Calculated properties

r2SCAN run on Cr6CaTe13O36 in P3, #143, (01-12) surface (remark: may be polar) finished: surface energy = 0.42 J/m2
r2SCAN run on Ta3GaAg3KO12 in R-3m, #166, (0001) surface finished: surface energy = 0.34 J/m2
r2SCAN run on orthorhombic Fe3B, (1 1 1) surface finished: surface energy = 2.63 J/m2
r2SCAN run on Si27As4 in I-43m, #217, (1 1 0) surface finished: surface energy = 1.46 J/m2
r2SCAN+U run on W2Ga2Cu3O12 in Pn-3, #201, (1 0 0) surface (remark: may be polar) finished: surface energy = 1.34 J/m2
r2SCAN run on AlZnAsTe in P-42_1m, #113, (0 0 1) surface finished: surface energy = 0.48 J/m2
r2SCAN run on Al9Co2La in P6/mmm, #191, (30-31) surface finished: surface energy = 0.80 J/m2
r2SCAN run on Ni5Mg8O16 in Pmmm, #47, (0 0 1) surface (remark: may be polar) finished: surface energy = 1.36 J/m2
r2SCAN run on Ba2BiO6As in Cmc2_1, #36, (1 1 0) surface finished: surface energy = 0.59 J/m2
r2SCAN run on Ga11Al12Ge2As23 in P3m1, (01-14) surface finished: surface energy = 0.80 J/m2
r2SCAN+rVV10 run on Sb3AsS4Br4 in P1, #1, (1 0 0) surface finished: surface energy = 0.20 J/m2
r2SCAN+rVV10 run on Ga3Hg33LiSe36 in P31m, #157, (10-10) surface finished: surface energy = 0.31 J/m2